compound	space group	case	method	remark	surface energy [J/m2]
Co₂PdNi₄ (112̄0)	R3m, no. 160	slab thickness = 6.3 Å	EAM (force field)	-	1.95
Ti₃Fe₄Ga (110)	P4/mmm, no. 123	slab thickness = 4.1 Å	r²SCAN	doubtful: it includes the strain energy of another functional's geometry	1.84
Mn₄RhCo₃ (100)	I4/mmm, no. 139	slab thickness = 8.1 Å	GGA-PBEsol	-	2.61
Y₂CuGa (110)	Fm3̄m, no. 225	slab thickness = 12.3 Å	r2SCAN+SOC	-	1.15
ordered In₀.₂₅Al₀.₇₅P (010)	Cm, no. 8	slab thickness = 9.8 Å	PBEsol+D3(BJ)	doubtful: it includes the strain energy of another functional's geometry	1.06
Ba4ZnO	Cmcm	(001) surface, 10.7 Å film	r²SCAN	-	0.37
LiSr₂RuO₆ (100)	I4/m, no. 87	slab thickness = 8.2 Å	DFT-LDA	doubtful: it includes the strain energy of another functional's geometry	1.36
Pb3SSeTe	P21/m	(110) surface, 7.7 Å film	r²SCAN	-	0.25
BaZnO2	Pna21	(100) surface, 12.6 Å film	r2SCAN+D3(BJ)	-	0.69
MoRu4Al3	I4/mmm	(100) surface, 8.5 Å film	HISS	doubtful: it includes the strain energy of another functional's geometry	2.99
Cs₆AlSb₃ (010)	P2₁/m, no. 11	slab thickness = 6.4 Å	PET-OMat-S (machine-learned potential)	-	0.14
ScPt₂Si (010)	Cmcm, no. 63	slab thickness = 9.8 Å	PET-OMat-S (machine-learned potential)	-	1.72
antiperovskite Sr₃GeO (100)	Pnma, no. 62	slab thickness = 7.1 Å	r2SCAN+D3(BJ)-ATM	-	0.70
LaIrZn	P-6m2	(11-20) surface, 6.5 Å film	r²SCAN	-	1.23
InAlO₃ (100)	Pnma, no. 62	slab thickness = 10.5 Å	WC	doubtful: it includes the strain energy of another functional's geometry	1.50
Cd₂ZnTe₃ (100)	C2, no. 5	slab thickness = 13.5 Å	HSE	-	0.24
MgCd₂Se₃ (101̄0)	P3̄m1, no. 164	slab thickness = 10.3 Å	MS0	doubtful: this method may have relaxed the cell to another structure than the given one	0.61
TiTa₂NbC₄ (110)	P4mm, no. 99	slab thickness = 6.6 Å	GGA-PBEsol	-	1.76
Ta₃WMo (010)	C2/m, no. 12	slab thickness = 9.1 Å	HSE	doubtful: it includes the strain energy of another functional's geometry	2.96
Co₂Pt₂NiAl (010)	C2/m, no. 12	slab thickness = 7.4 Å	MACE-MPA-0 (machine-learned potential)	-	1.94
AgHg₂AlS₄ (100)	I4̄2m, no. 121	slab thickness = 11.5 Å	HSE	-	0.34
SnHg3S4	I-42m	(100) surface, 6.0 Å film	r²SCAN	-	0.17
Sr₂TaO₄ (100)	I4/mmm, no. 139	slab thickness = 4.0 Å	MACE-MPA-0 (machine-learned potential)	-	0.37
MgCo₄Ge₆ (100)	I4̄2m, no. 121	slab thickness = 9.1 Å	PET-OMat-S (machine-learned potential)	-	1.60
YbPt₂B (112̄0)	P6₂22, no. 180	slab thickness = 6.2 Å	HSE	doubtful: it includes the strain energy of another functional's geometry	1.54
CaPdCuZn (112̄0)	R3m, no. 160	slab thickness = 8.5 Å	PET-OMat-S (machine-learned potential)	-	0.90
In₃Sb₂ (101̄0)	P3̄m1, no. 164	slab thickness = 17.0 Å	r²SCAN	-	0.36
gallium tantalate (GaTaO₄)	C2/m, no. 12	(100) facet, slab thickness = 6.0 Å	r²SCAN	-	1.92
Ag₂CdSiS₂Se₂ (110)	Fmm2, no. 42	slab thickness = 14.1 Å	HSE	-	0.55
CaRuCoAs₂ (100)	I4̄m2, no. 119	slab thickness = 7.9 Å	OFR2	doubtful: it includes the strain energy of another functional's geometry	1.36
MgY₂Sc (110)	P4/mmm, no. 123	slab thickness = 5.0 Å	PET-MAD-S 1.6 (machine-learned potential)	-	0.96
Mg₃VRh₄ (110)	P4/mmm, no. 123	slab thickness = 10.8 Å	r²SCAN	-	1.78